Computed values

[r2SCAN shifted to the HSE06 gap] Cs2H2O4Si in P-1: principal refractive index at 589 nm (45° from a) = 1.60, n (λ = 589 nm, E at 38° to b) = 1.61, n at 589 nm along the indicatrix axis 34° from the crystallographic c axis = 1.64